DFT results

r²SCAN+rVV10 predicts that trigonal TaNaTe2 (P31m) has a net spin moment of 0.00 μ_B/atom.

DFT-r2SCAN gives monoclinic Sn7UCs8I8O48 (C2) a net spin moment of 0.00 μ_B/atom.